Computed values

| Formula | Symmetry | System | Theory | Remark | Result |
|---|---|---|---|---|---|
| ionizing electron collision that splits a free TeI molecule to give I + Te⁺ + 2e | - | - | ωB97M-V//ωB97X-D3(BJ) | not checked against measurements | thermochemical threshold energy at 0 K 10.69 eV |
| 2H-WS2 | P63/mmc | interstitial Zn | DD-RSH-CAM | a further charge may be stable; a lower state may be missing; this method missed its lab check | highest stable charge 2 e; lowest stable charge 0.00 e |
| wurtzite AlN co-doped with Mg (12.5% of cation sites) and W (4.17% of cation sites) | - | relaxed lattice parameters and positions (zero stress), one Al40Mg6W2N48 SQS, no configurational averaging | r2SCAN+rVV10 | - | static permittivity perpendicular to c (at fixed strain) 8.52; static permittivity along c (at fixed strain) 10.77 |
| O-vacancy defect in an a-Ga-Zn-O film composition of Ga:Zn = 1:2 (atomic) | - | sample-averaged | DD-PBE0 + transition-state theory with r2SCAN prefactors | a learned potential made the glass; not checked against measurements | activation energy of the defect's diffusivity (charge +2, 100 to 400 °C) 1.55 eV |
| a-In–Ga–Zn–O with cation ratio In:Ga:Zn = 1:3:6 | - | O atom (bonded to 2 Ga and 1 Zn; 3.90 Å from the defect) at interstitial H (charge +1; as a hydroxyl; nearest metals Ga at 2.4 Å, Zn at 2.4 Å, Zn at 2.6 Å, Ga at 3.2 Å and Zn at 3.4 Å) | HSE06 on r2SCAN geometries | such values missed their lab check; a learned potential made the glass | quadrupole coupling C_Q of ¹⁷O 5.88 MHz |
| uncovered TiN(100) substrate | - | recoil ejection of N from the surface, kick 50° from the outward normal at a random open azimuth to the N atom, which has 5 N-Ti bonds to the surface and is outermost, 0.71 nm² cell at 0 K, one trajectory after a recoil of 12.61 eV | r2SCAN molecular dynamics | - | force pulling the N back (at 68.26 fs) 0.15 eV/Å |
| adsorbed Ru cluster of size n = 5 on W(110) | - | lowest-energy flat-lying configuration | r2SCAN+rVV10 | - | shortest Ru-Ru distance within the cluster 2.84 Å; shortest distance to a surface W atom 2.38 Å; net Bader charge on the cluster -2.88 e; net Hirshfeld spin moment on the cluster 0.0 μB; adhesion energy against the free cluster frozen in this shape (positive if bound) 27.68 eV |
| CH3C(CH3)N* → CH3C(CH2)N* + H* on Ni(111) | - | - | harmonic transition-state theory on rev-vdW-DF2 | this method missed its lab check on barriers | log10 of the forward rate constant in s⁻¹ (200 °C) 5.1; log10 of the forward rate constant in s⁻¹ (300 °C) 6.3; log10 of the forward rate constant in s⁻¹ (400 °C) 7.2; log10 of the backward rate constant in s⁻¹ (300 °C, per site at unit coverages) 7.1 |
| AlHI2 adsorbed on Al-terminated RuAl(100) | - | - | detailed balance with unit sticking on rev-vdW-DF2 | this method missed its lab check on binding energies | log10 of the desorption rate constant in s⁻¹ (200 °C) -11.1; log10 of the desorption rate constant in s⁻¹ (300 °C) -6.1; log10 of the desorption rate constant in s⁻¹ (400 °C) -2.6 |
| P-site-doped InP (F-43m) with 3.1×10²⁰ C atoms per cm³ (1.56% of that sublattice) | - | non-SOC calculation, ordered array of charge-neutral dopants, undoped r2SCAN+rVV10 cell parameters | DFT-r2SCAN | the same calculation in HSE06 missed its lab check | calculated change in the band gap (undoped host with as many holes in jellium) 0.006 eV; rise of the absorption edge (undoped host with as many holes in jellium) 0.219 eV; optical effective mass (undoped host with as many holes in jellium) 0.497 m_e; unscreened plasma energy (undoped host with as many holes in jellium) 0.922 eV |
| the gas-phase ligand exchange TaBr5 + AlH3 → TaHBr4 + AlH2Br | - | - | ωB97X-D3(BJ) | - | reaction entropy at 298 K and 1 bar 29.0 J/(mol K); zero-point contribution to the reaction enthalpy 6.9 kJ/mol |
| bare W(110) vs. amorphous Si3N4 (4.3 nm⁻² NH2, 4.3 nm⁻² NH) | - | initial uptake of Hf(NO3)4 after the inhibitor acetic acid (100 Pa; a layer with a one-molecule gap in each cell wherever it stays), 10 Pa precursor partial pressure | transition-state theory on optB88-vdW//r2SCAN+rVV10 (no better than guessing on published processes) | r2SCAN+rVV10 missed its lab check on sticking probabilities; first steps on ideal surfaces, not a film's selectivity; one patch of a glass that a learned potential made; the slab has a lower form; this approach missed its lab check on selectivity; uptake on W(110) is rough | log10 of the uptake rate on W(110) over that on Si3N4 (250 °C) 5.6; log10 of the uptake rate on W(110) over that on Si3N4 (350 °C) 5.8 |